Calculated properties

cod* -> cyclo[CCH2CH2CHCHCH2CH2CH]* + H* on rhodium (100), cod: 1,5-cyclooctadiene by r2SCAN+rVV10//rev-vdW-DF2 (remark: not checked against measurements) → reaction energy at infinite separation of the adsorbed species -0.52 eV
the reaction CH2CH(CH)O* + O* → CHCH(CH)O* + OH* on Ir(100) by optB88-vdW//rev-vdW-DF2 (remark: not checked against measurements) → reaction energy at infinite separation of the adsorbed species -0.01 eV